rock-salt HfC (space group Fm-3m) was studied in r2SCAN, where its scattering efficiency of the strongest Raman line equals 0 ×10⁻⁹ per cm per sr and its total Raman scattering efficiency S equals 0 ×10⁻⁹ per cm per sr.
ThPb3 (space group Pm-3m) was studied in r2SCAN, where its scattering efficiency of the strongest Raman line equals 0 ×10⁻⁹ per cm per sr and its total Raman scattering efficiency S equals 0 ×10⁻⁹ per cm per sr.
Ti3TaN4 (space group Pm-3m) was studied in r2SCAN, where its scattering efficiency of the strongest Raman line equals 0 ×10⁻⁹ per cm per sr and its total Raman scattering efficiency S equals 0 ×10⁻⁹ per cm per sr.